Q: What does transition-state theory on RPBE with r²SCAN+rVV10's prefactor give for a single Au adatom on Ag(110) (remark: the same calculation in r2SCAN+rVV10 missed its lab check on barriers; the prefactor is assumed, and may be tenfold off)?
A: The exchange rate per path with a surface atom at 25 °C is 1.2e+08 s⁻¹, the exchange rate per path with a surface atom at 100 °C is 7.7e+08 s⁻¹, the exchange rate per path with a surface atom at 250 °C is 6.7e+09 s⁻¹ and the exchange rate per path with a surface atom at 400 °C is 2.2e+10 s⁻¹.